Simulation summary

Formula & Symmetry & Theory & Magnetic moment [μB per atom] \\
\hline
Sn3Zn3P4 & #160 & r2SCAN+rVV10 & 0.00 \\
ScYSe3 & #62 & r²SCAN & 0.00 \\
zircon-type ScVO4 & I41/amd & r²SCAN & 0.00 \\
LuGdO3 & #62 & r²SCAN & 0.00 \\